DFT results

Calculations on Cd-doped GaN (P63mc, 1.39% of Ga sites substituted, 6.1×10²⁰ cm⁻³) (periodic dopants in charge state q = 0, undoped lattice parameters from r2SCAN, w/o SOC) with TASK on r²SCAN geometries (remark: not checked against measurements; its carriers are neither clearly free nor bound; the valence band edge is ill-defined) yield a ΔE$_{VBM}$ (doped − undoped, lowest sublevel, minority spin) of -0.138 eV, a VBM spectral weight in the lowest of its split levels (minority spin) of 34 %, a doping-induced shift of the second-lowest level of the split valence band edge (minority spin) of 0.154 eV and a minority-spin spectral weight of the second-lowest level of the split valence band edge of 62 %. With TASK on r²SCAN geometries, we obtain for 3C-SiC (space group F-43m) doped with 1.8×10²¹ cm⁻³ Ge occupying 3.7% of the C sites (periodic dopants in charge state q = 0, undoped lattice parameters from r2SCAN, w/o SOC) (remark: not checked against measurements; the valence band edge is ill-defined) a change in energy with doping of the lowest level arising from valence band edge splitting of -0.312 eV, a Bloch spectral weight of the lowest level of the split VBM of 61 %, a doping-induced shift of the second-lowest VBM-derived level of 0.851 eV and a Bloch spectral weight of the second level of the split VBM in order of increasing energy of 35 %. With r2SCAN, we obtain for hexagonal GaN (P63mc) with Mg substituting for 6.25% of the Ga atoms (2.7×10²¹ cm⁻³) (periodic dopants in charge state q = 0, undoped lattice parameters from r2SCAN, w/o SOC) (remark: not checked against measurements) a ΔE$_{VBM}$ (doped − undoped, lowest sublevel, minority spin) of -0.274 eV, a VBM spectral weight in the lowest of its split levels (minority spin) of 15 %, a doping-induced shift of the second-lowest level of the split valence band edge (minority spin) of 0.160 eV and a minority-spin spectral weight of the second-lowest level of the split valence band edge of 82 %. With TASK on r²SCAN+rVV10 geometries, we obtain for 2H-MoS2 (P63/mmc) with N on 6.25% of the S sites (2.3×10²¹ cm⁻³) (bulk layered crystal, periodic array of neutral dopants, at the undoped r2SCAN+rVV10 lattice, no spin-orbit coupling) (remark: not checked against measurements; its carriers are neither clearly free nor bound; the valence band edge is ill-defined) a change in energy with doping of the lowest level arising from valence band edge splitting of -0.446 eV, a Bloch spectral weight of the lowest level of the split VBM of 49 %, a doping-induced shift of the second-lowest VBM-derived level of 0.839 eV and a Bloch spectral weight of the second level of the split VBM in order of increasing energy of 43 %. Calculations on 3C-SiC (space group F-43m) doped with 3.0×10²¹ cm⁻³ B occupying 6.25% of the C sites (periodic dopants in charge state q = 0, undoped lattice parameters from r2SCAN, w/o SOC) with LAK on r²SCAN geometries (remark: not checked against measurements) yield a change in energy with doping of the lowest level arising from valence band edge splitting of -0.631 eV, a Bloch spectral weight of the lowest level of the split VBM of 24 %, a doping-induced shift of the second-lowest VBM-derived level of 0.475 eV and a Bloch spectral weight of the second level of the split VBM in order of increasing energy of 74 %. With TASK on r²SCAN geometries, we obtain for 3C-SiC (space group F-43m) doped with 3.0×10²¹ cm⁻³ In occupying 6.25% of the Si sites (periodic dopants in charge state q = 0, undoped lattice parameters from r2SCAN, w/o SOC) (remark: not checked against measurements) a change in energy with doping of the lowest level arising from valence band edge splitting of -0.663 eV, a Bloch spectral weight of the lowest level of the split VBM of 24 %, a doping-induced shift of the second-lowest VBM-derived level of 0.263 eV and a Bloch spectral weight of the second level of the split VBM in order of increasing energy of 69 %. Calculations on cadmium-doped GaAs (F-43m) with a dopant concentration of 3.4×10²⁰ atoms/cm³ (1.56% of the gallium replaced) (periodic dopants in charge state q = 0, undoped lattice parameters from r2SCAN, w/o SOC) with r2SCAN (remark: not checked against measurements) yield a change in energy with doping of the lowest level arising from valence band edge splitting of -0.412 eV, a Bloch spectral weight of the lowest level of the split VBM of 7 %, a doping-induced shift of the second-lowest VBM-derived level of 0.073 eV and a Bloch spectral weight of the second level of the split VBM in order of increasing energy of 92 %. Calculations on 3C-SiC (space group F-43m) doped with 3.0×10²¹ cm⁻³ Sn occupying 6.25% of the C sites (periodic dopants in charge state q = 0, undoped lattice parameters from r2SCAN, w/o SOC) with LAK on r²SCAN geometries (remark: not checked against measurements; the valence band edge is ill-defined) yield a change in energy with doping of the lowest level arising from valence band edge splitting of -0.623 eV, a Bloch spectral weight of the lowest level of the split VBM of 58 %, a doping-induced shift of the second-lowest VBM-derived level of 1.277 eV and a Bloch spectral weight of the second level of the split VBM in order of increasing energy of 35 %. Calculations on P-substituted 2H-WSe$_{2}$ (P63/mmc, 6.25% of the Se sublattice, 2.0×10²¹ dopants/cm³) (layered bulk, periodic dopants (q = 0), undoped r2SCAN+rVV10 cell, w/o SOC) with r²SCAN on r²SCAN+rVV10 geometries (remark: not checked against measurements) yield a change in energy with doping of the lowest level arising from valence band edge splitting of -0.618 eV, a Bloch spectral weight of the lowest level of the split VBM of 21 %, a doping-induced shift of the second-lowest VBM-derived level of 0.344 eV and a Bloch spectral weight of the second level of the split VBM in order of increasing energy of 77 %. Calculations on Bi-doped 3C-SiC (F-43m, 4.5×10²⁰ cm⁻³, 0.926% of C sites substituted) (periodic dopants in charge state q = 0, undoped lattice parameters from r2SCAN, w/o SOC) with LAK on r²SCAN geometries (remark: not checked against measurements; the valence band edge is ill-defined) yield a change in energy with doping of the lowest level arising from valence band edge splitting of -0.111 eV, a Bloch spectral weight of the lowest level of the split VBM of 68 %, a doping-induced shift of the second-lowest VBM-derived level of 0.345 eV and a Bloch spectral weight of the second level of the split VBM in order of increasing energy of 28 %. Calculations on β-Ga2O3 (C2/m) with La on 8.33% of the Ga sites (3.2×10²¹ cm⁻³) (periodic array of neutral dopants, site beside 6 O, at the undoped r2SCAN lattice, no spin-orbit coupling) with HSE06 on r²SCAN geometries (remark: not checked against measurements) yield a change in energy with doping of the lowest level arising from valence band edge splitting of -0.063 eV, a Bloch spectral weight of the lowest level of the split VBM of 63 %, a doping-induced shift of the second-lowest VBM-derived level of 0.030 eV and a Bloch spectral weight of the second level of the split VBM in order of increasing energy of 10 %. With TASK on r²SCAN geometries, we obtain for 3C-SiC (space group F-43m) doped with 1.8×10²¹ cm⁻³ As occupying 3.7% of the C sites (periodic dopants in charge state q = 0, undoped lattice parameters from r2SCAN, w/o SOC) (remark: not checked against measurements) a change in energy with doping of the lowest level arising from valence band edge splitting of -0.526 eV, a Bloch spectral weight of the lowest level of the split VBM of 16 %, a doping-induced shift of the second-lowest VBM-derived level of 0.128 eV and a Bloch spectral weight of the second level of the split VBM in order of increasing energy of 82 %.